Calculated properties

Formula, Symmetry, Functional, Mean atomic volume [Å3/atom]
LiCuAsP3, P21, r2SCAN+rVV10, 17
CaCo2O4, Fd-3m, r2SCAN, 11